At the rVV10 level, monoclinic CoSn2I6 in C2/m shows a shear modulus (Hill average) of 6.22 GPa, a Young's modulus (Hill average) of 16.65 GPa, a largest spin moment on one atom of 2.378 μB and a Poisson's ratio (Hill average) of 0.339. According to PET-OMat-S (machine-learned potential), tetragonal Zr3RuCd2 in P4/mmm has a shear modulus (Hill average) of 25.17 GPa, a Young's modulus (Hill average) of 69.76 GPa, an elastic constant C11 of 142.8 GPa, an elastic constant C12 of 89.08 GPa, an elastic constant C13 of 87.92 GPa and an elastic constant C33 of 110.8 GPa.